Calculated properties

orthorhombic In4GaAsSb4 (Imm2)
functional: DFT-r2SCAN
longest distance from Sb to its first shell of neighbours: 2.820 Å

orthorhombic GaAlB2Sb4 (Pmm2), under biaxial strain of +1% in the (001) plane
functional: DFT-r2SCAN
longest distance from Sb to its first shell of neighbours: 2.615 Å
strain normal to the (001) plane: -0.681 %